First-principles data

| Formula | System | Method | Remark | Result |
|---|---|---|---|---|
| diamond(111) with one H on each top C atom | etch step (*C)3CH + H(g) → (*C)2CH2 + *C• (H• breaking the C-C back bond), 0.88 nm² cell | transition-state theory on rev-vdW-DF2//r2SCAN+rVV10 | r2SCAN+rVV10 missed its lab check on barriers; a lower path may exist; semilocal DFT tends to lower or remove radicals' barriers | log10 of the reaction rate per free site in s⁻¹ from the gas phase at 1 Torr and 25 °C -28.6; log10 of the reaction rate per free site in s⁻¹ from the gas phase at 1 Torr and 250 °C -14.2; log10 of the reaction rate per free site in s⁻¹ from the gas phase at 1 Torr and 600 °C -6.6; log10 of the rate constant in s⁻¹ for reaction from the adsorbed state at 25 °C -24.0 |
| sapphire (Al2O3) | La_Al-Y_Al associate, charge -1, spin 1/2, about C1 symmetry, nucleus: La with 9 O at 2.18 to 3.06 Å, part of the defect, 3.37 Å from the atom with the most spin | DD-PBE0 on HSE06 geometries | hardly checked against measurements for such a metal; the isotropic part lacks core polarization | A_iso(¹³⁹La) 105 MHz; anisotropic ¹³⁹La hyperfine coupling constant b (A∥ = a + 2b) 7.65 MHz |